Computed values

When K3H2F in I4/mmm is calculated with HSE06 hybrid DFT, the single-crystal elastic constant C13 is 8.37 GPa, the single-crystal elastic constant C33 is 39.03 GPa, the single-crystal elastic constant C44 is 11.80 GPa, the Poisson's ratio (Voigt–Reuss–Hill average) is 0.215, the longitudinal sound speed in the polycrystalline material is 4.477 km s⁻¹ and the speed of sound (shear waves, polycrystal) is 2.697 km s⁻¹.

We ran DFT-LDA on SrAg2GaZn in Imm2 (remark: doubtful: it relaxed to a cell whose proportions differ from the given one's by over 8%) and found that its DOS within ~0.2 eV of EF is 0.495 states/eV per atom.

We ran MS2 on Ti2MoAl in P4/mmm and found that its formation energy is -0.3 eV per atom.

We ran r2SCAN+D3(BJ) on KHI2 in P63/mmc and found that its calculated energy band gap is 4.4 eV.

We ran r2SCAN meta-GGA on NiCuPb2 in P-3m1 (constrained to the NiCuSb2 lattice) and found that its DOS within ~0.2 eV of EF is 0.431 states/eV per atom and its average electron speed at the Fermi level is 8.496 10⁵ m/s.

When ordered ZnSiPSb0.5As0.5 in C2 is calculated with DD-RSH-CAM, the calculated energy band gap is 1.5 eV.

When PbS2 (lead(IV) sulfide) in Fd-3m (constrained to the SnS2 lattice) is calculated with HSE06 hybrid DFT, the min. optical phonon freq. at Γ (imag. as negative) is 27.56 cm⁻¹.

We ran PET-MAD-S 1.6 (machine-learned potential) on Al4N3P in Cm and found that its formation energy is -1.1 eV per atom.

We ran BLYP on K2GeSeTe in P21/m (remark: doubtful: it includes the strain energy of another functional's geometry) and found that its formation energy is -0.8 eV per atom.

We ran PET-OMat-S (machine-learned potential) on K2NaTlI4 in P2/m and found that its Hill shear modulus is 5.98 GPa, its E_Hill is 15.51 GPa, its Poisson's ratio (Voigt–Reuss–Hill average) is 0.298, its longitudinal sound speed in the polycrystalline material is 2.310 km s⁻¹, its speed of sound (shear waves, polycrystal) is 1.240 km s⁻¹ and its Debye temperature (elastic) is 117.3 K.

We ran r2SCAN meta-GGA on BaScIn2 in P4/mmm (constrained to the BaYIn2 lattice) and found that its calculated energy band gap is 0.0 eV.

When YCdCu in I4mm is calculated with HSE06 hybrid DFT, the single-crystal elastic constant C13 is 55.11 GPa, the single-crystal elastic constant C33 is 90.17 GPa, the single-crystal elastic constant C44 is 36.34 GPa, the Poisson's ratio (Voigt–Reuss–Hill average) is 0.295, the longitudinal sound speed in the polycrystalline material is 3.921 km s⁻¹ and the speed of sound (shear waves, polycrystal) is 2.115 km s⁻¹.

When VPdNi2Ge2 in P4mm is calculated with r2SCAN meta-GGA, the ρ_calc is 8.740 g/cm^3, the average nearest-neighbour interatomic distance is 2.414 angstrom, the unit cell dimension a is 3.588 angstrom, the c is 6.199 angstrom and the average V-site bond length (9 nearest neighbors) is 2.653 angstrom.

When ordered MgZn0.5Cd0.5SnO4 in Imm2 is calculated with r2SCAN meta-GGA, the calculated minimum direct band gap is 2.434 eV.

When Sn3S5Se in Cm is calculated with rVV10 (remark: without LO-TO splitting), the ω_max(Γ) is 304 cm⁻¹.

When Hf3C2N in I4/mmm is calculated with r2SCAN meta-GGA, the single-crystal elastic constant C33 is 565.7 GPa, the single-crystal elastic constant C44 is 200.1 GPa, the Poisson's ratio (Voigt–Reuss–Hill average) is 0.189, the longitudinal sound speed in the polycrystalline material is 6.457 km s⁻¹, the speed of sound (shear waves, polycrystal) is 3.997 km s⁻¹ and the Debye temperature (elastic) is 571.2 K.

We ran SevenNet-0+D3(BJ) (machine-learned potential) on Al4GeHfO10 in Amm2 and found that its cell volume per atom is 11 Å3/atom.

We ran r2SCAN meta-GGA on In3YSb2Se6 in Cm (remark: doubtful) and found that its CBM effective mass is 0.29 m₀.

We ran PET-OMAD-S+D3(BJ) (machine-learned potential) on ordered Sc0.25Ga0.25Al0.5N in R3m (biaxial ε∥ = +0.75%, (0001) plane) and found that its ΔE vs. the undeformed cell is 1.491 meV/atom and its average in-plane stress (σxx + σyy)/2 (tensile > 0) is 2.789 GPa.

We ran DFT-LDA on Sr4BrCl3I4 in P1 and found that its calculated energy band gap is 4.0 eV.

When LaCeIr2Ga6 in Amm2 (-1% biaxial strain in the (001) plane) is calculated with r2SCAN meta-GGA, the unit cell dimension a is 6.010 angstrom, the length of lattice vector b is 6.013 angstrom, the c is 10.66 angstrom, the ρ_calc is 9.322 g/cm^3, the average nearest-neighbour interatomic distance is 2.596 angstrom and the shortest bond length from La to its first coordination sphere is 3.167 angstrom.

When AuAg2 in Immm is calculated with PET-OMAD-S (machine-learned potential), the cell volume per atom is 17 Å3/atom.

We ran MACE-MPA-0 (machine-learned potential) on Heusler Ni2CuSb (remark: without LO-TO splitting) and found that its ω_max(Γ) is 175 cm⁻¹.

We ran HSE06 hybrid DFT on ordered Mg0.5Cd0.5SiP2 in I-4 (biaxial ε∥ = +2.4%, (001) plane) and found that its unit cell dimension a is 5.836 angstrom, its c is 10.01 angstrom, its ρ_calc is 3.085 g/cm^3, its average nearest-neighbour interatomic distance is 2.341 angstrom, its shortest bond length from P to its first coordination sphere is 2.258 angstrom and its distance from P to its farthest first-shell neighbor is 2.607 angstrom.